When BN (space group P63mc) (wurtzite structure, in shear on (10-10) along [-12-10], other stresses relaxed) is calculated with r2SCAN, the relative volume change at 21% shear strain is 2.3 %, the relative volume change at 22.8% shear strain is 3.0 % and the relative volume change at 23.6% shear strain is 3.7 %. When interstitial Cr in HfZrO4 (space group P21) (an ordered alloy) is calculated with r2SCAN (remark: this charge state isn't settled), the QTAIM charge of the Cr atom with the defect in the +6 charge state is 2.22 e, the QTAIM charge of the Cr atom with the defect in the +1 charge state is 1.15 e and the QTAIM charge of the Cr atom with the defect in the 0 charge state is 0.89 e. When iron substituting for gallium (Fe_Ga) in alpha-gallia (q = +2, S = 3/2, without phonon–carrier scattering, n_def = 1×10²⁰ cm⁻³) is calculated with HSE06 (partly with r2SCAN force constants) + T-matrix and Boltzmann transport (remark: the same calculation in r2SCAN missed its lab check on dopants that give free carriers; the defect's scattering is probably a little low; leaves out scattering by the defect's spin or reorientation), the average phonon-defect scattering rate at 1.5 THz is 1.9 ns⁻¹, the average phonon-defect scattering rate at 2 THz is 7.7 ns⁻¹, the average phonon-defect scattering rate at 3 THz is 83 ns⁻¹, the average phonon-defect scattering rate at 4 THz is 74 ns⁻¹, the average phonon-defect scattering rate at 6 THz is 86 ns⁻¹ and the average phonon-defect scattering rate at 8 THz is 110 ns⁻¹. When an O atom (bonded to 4 In at 2.07 to 2.32 Å) in a-InGaZnO (In:Ga:Zn = 3:2:1) (non-defective cell, melt-quench realization 3) is calculated with r2SCAN with semicore states (remark: such values missed their lab check; a learned potential made the glass), the ¹⁷O QCC (C_Q) is 2.62 MHz.